crystal	symmetry	case	method	remark	result
(001)-oriented monoclinic HfO2 after surface hydroxylation (7.6 × 10¹⁴ OH/cm² in bridging sites)	-	intact adsorbed N2H4, at a coverage of 0.95/nm²	r2SCAN on r2SCAN+rVV10 geometries	-	E_vac(with adsorbate) − E_vac(without adsorbate) -0.99 eV
a-In-Zn-O (cation ratio In:Zn = 1:2)	-	12 O atoms (those within 4 Å of the defect) at an O vacancy (charge +2; the missing O was bonded to 1 In and 3 Zn; nearest metals Zn at 1.9 Å, Zn at 2.3 Å, In at 2.3 Å, Zn at 2.6 Å and Zn at 2.9 Å)	r2SCAN	not checked against measurements; a learned potential made the glass; without the cell's charged background, about 0.2 eV higher per unit of positive charge	mean initial-state ΔEB(O 1s) relative to the same atoms with no defect 0.09 eV
Co	#225	migration of the P interstitial, ferromagnetic, PH3 and H2 partial pressures of 1 bar each, assuming a dilute solution and no compound formation	PBEsol + harmonic transition-state theory on rescaled RPBE geometries and vibrations	not checked against measurements	log₁₀ of the permeability Φ (atoms m⁻¹ s⁻¹) at 100 °C -5.6; log₁₀ of the permeability Φ (atoms m⁻¹ s⁻¹) at 400 °C 7.5; log₁₀ of the permeability Φ (atoms m⁻¹ s⁻¹) at 800 °C 13.8
reaction NiCp2* → Ni(cyclo[CCHCHCHCH])(Cp)* + H* on Ni/Si-terminated NiSi(111) precovered with 3.9 I per nm²	-	slab cell with a surface area of 1.54 nm²	RPBE//rev-vdW-DF2	-	difference in gas-referenced transition-state energy between the covered and clean surfaces (covered − clean) 0.92 eV
N2(ads) on Ni2Al3(10-11) with Al termination	-	-	rev-vdW-DF2	this method missed its lab check on binding energies	ΔG of adsorption at 200 °C and a pressure of 10 Pa, harmonic adsorbate model -0.03 eV; ΔG of adsorption at 300 °C and a pressure of 10 Pa, harmonic adsorbate model 0.23 eV; ΔG of adsorption at 400 °C and a pressure of 10 Pa, harmonic adsorbate model 0.48 eV
excess Ni atom in non-crystalline HfSiO4	-	defect charge 0, energetically preferred site of each cell, arithmetic mean over cells	PBEsol on r2SCAN geometries	not checked against measurements; a learned potential made the glass	solution energy relative to bulk Ni 1.83 eV; solution energy relative to a free nickel atom -3.63 eV
amorphous In-Ga-Zn oxide (In:Ga:Zn = 3:1:2)	-	O atom (bonded to 1 In, 1 Ga and 1 Zn; 2.48 Å from the defect) at interstitial H (charge +1; as a hydroxyl; nearest metals Zn at 2.3 Å, Zn at 2.5 Å, Zn at 2.8 Å, Ga at 3.1 Å and Zn at 3.1 Å)	r2SCAN	such values missed their lab check; a learned potential made the glass	¹⁷O quadrupolar coupling constant C_Q 4.89 MHz; electric field gradient asymmetry parameter 0.18
protolytic cleavage of a ligand from Al(CH3)3 by CH3C(O)OH yielding Al(CH3C(O)O)(CH3)2 and CH4 in the gas phase	-	-	PBE0-D3(BJ)//ωB97X-D3(BJ)	-	enthalpy change of the reaction at 298 K -215.9 kJ/mol
wurtzite AlN with 8.33% of the anions replaced by As	-	Al48N44As4 cell relaxed to zero stress, P reversal in 48 f.u., lowest-energy path obtained with no constraints imposed	HSE06 on r2SCAN+rVV10 geometries	not checked against measurements	polarization switching barrier 81.7 meV per formula unit
first intermediate in the aqueous cleavage of the Si-Si bond of SiH(OSiH3)2-SiH3 (a cluster model of silicon's native oxide) by F⁻ with NH4⁺	-	3 further explicit waters, etchant at 1 mol/L, its parts already together, associative path; at this point: adduct	B3LYP-D4/C-PCM	-	internuclear distance of the scissile Si–Si bond to the leaving group 2.355 Å; d(Si–F) of the new bond 1.797 Å; entering group–reaction centre–leaving group bond angle 88 degrees
CoCl adsorbed on Si-terminated CoSi2(111) precovered with 6.3 I per nm²	-	slab cell with a surface area of 1.12 nm²	rev-vdW-DF2	this method missed its lab check on clean surfaces; the layer has a lower arrangement that the search missed	formation energy E_f with respect to solid cobalt and gaseous HCl and H2 -0.92 eV; adsorption energy difference from the bare surface (positive if weaker) 0.25 eV
(111) face of bare nickel	-	ordered monolayer of the amine C18H39N (R-NH2 → RNH2*, R = octadecyl), 4.81 × 10¹⁴ molecules/cm², 1 per cell	BEEF-vdW on rev-vdW-DF2 geometries	not checked against measurements; uncertain by about 0.2 μB	spin moment change Δms of the FM slab on coating -0.2 μB per molecule